Calculated properties

crystal  symmetry  experiment  theory  remark  result
L10 AuCu  -  -  PBE  -  C13 127.2 GPa; C33 155.0 GPa; C44 54.51 GPa; Drude plasma energy ħω_p averaged over directions 8.054 eV; in-plane Drude plasma frequency 8.008 eV; free-carrier plasma energy in the c direction 8.147 eV
trigonal WSSe  P3m1, trigonal  -  LDA  -  C13 41.36 GPa; C33 49.23 GPa; C44 15.73 GPa
trigonal PbGe3  P3m1, trigonal  -  PBE+D3(BJ)  -  C13 19.55 GPa; C33 94.52 GPa; C44 22.97 GPa; Poisson's ratio (Hill) 0.239; polycrystalline P-wave velocity 3.437 km s⁻¹; polycrystalline shear wave velocity 2.012 km s⁻¹
tetragonal Al2AsSb  P-4m2, tetragonal  -  revPBE  -  C13 38.82 GPa; C33 85.77 GPa; C44 41.67 GPa; Poisson's ratio (Hill) 0.246; empirical Vickers hardness estimate 5.022 GPa; polycrystalline P-wave velocity 5.085 km s⁻¹
In  I4/mmm  C13 40.5 GPa (single crystal, 293 K), C33 44.4 GPa (single crystal, 293 K), C44 6.55 GPa (single crystal, 293 K), Poisson's ratio 0.455 (A6 (tetragonal)), longitudinal speed of sound 2.5 km/s, transverse speed of sound 710 m/s (A6 (tetragonal))  PBEsol  -  C13 43.52 GPa; C33 50.37 GPa; C44 13.44 GPa; Poisson's ratio (Hill) 0.453; polycrystalline P-wave velocity 2.603 km s⁻¹; polycrystalline shear wave velocity 0.766 km s⁻¹
ZrVC2  P4/mmm  -  PBEsol  -  C13 106.6 GPa; C33 580.6 GPa; C44 164.5 GPa; Poisson's ratio (Hill) 0.214; polycrystalline P-wave velocity 8.883 km s⁻¹; polycrystalline shear wave velocity 5.361 km s⁻¹
tetragonal ScNbS4  I-4, tetragonal  -  PBEsol  -  C13 11.28 GPa; C33 22.80 GPa; C44 7.18 GPa; Poisson's ratio (Hill) 0.285; polycrystalline P-wave velocity 2.531 km s⁻¹; polycrystalline shear wave velocity 1.387 km s⁻¹
trigonal Cd2AsI  P3m1, trigonal  -  PBE+D3(BJ)  doubtful  C13 10.19 GPa; C33 36.91 GPa; C44 2.51 GPa